Calculated properties

| compound | symmetry | system | functional | result |
|---|---|---|---|---|
| CoB | Pnma | - | DFT (r2SCAN) | formation energy -0.29 eV per atom |
| Rh2Ga3 | P-3m1 | - | DFT (PBE) | density 8.65 g/cm³; energy above competing phases 78 meV/atom; cohesive energy 4.39 eV/atom; states at Fermi level 0.64 per eV per atom |
| DyNiAl | P-62m | - | DFT (r2SCAN) | density 7.72 g/cm³; energy above competing phases 7 meV/atom; states at Fermi level 0.77 per eV per atom |
| Mg2ZnO3 | P-3m1 | (01-12) surface | DFT (r2SCAN) | surface energy 1.00 J/m² |
| Cs2LiScBr6 | R-3m | - | DD-r²SCANH with spin-orbit coupling | excess of the least direct gap over the band gap by DD-r2SCANH 0.00 eV |
| LaMg2Ir3 | P6/mmm | - | DFT (PBE) | net magnetic moment 0.00 μB per atom |
| ZrZn2Al | P4/mmm | (111) surface | DFT (r2SCAN) | work function 3.92 eV |
| B2 PdCu | - | (211) surface | DFT (r2SCAN) | work function 4.78 eV |
| LuPt | Cmcm | (010) surface | DFT (r2SCAN) | adsorption energy of whole CH4 in r2SCAN -0.13 eV |
| Au3InPb | P-3m1 | (0001) surface | r²SCAN+rVV10 | work function 3.65 eV |
| SrCa3O4 | Cmmm | - | DFT (r2SCAN) | net magnetic moment 0.00 μB per atom |
| Ta9Bi | C2/m | no spin | r²SCAN+rVV10 | formation energy 0.05 eV per atom |
| HfVAs | I4/mmm | (001) surface | RPBE | adsorption energy of H by RPBE -0.13 eV |
| rock salt YSb | Fm-3m | - | DFT (PBE) | theoretical band gap 0.00 eV |
| BiZnO2Cl | P21/m | - | r²SCAN+rVV10 | theoretical band gap 3.87 eV |
| Fe3AsP2 | P21/c | - | DFT (r2SCAN) | density 6.94 g/cm³; energy above competing phases 23 meV/atom; cohesive energy 4.26 eV/atom; states at Fermi level 0.13 per eV per atom |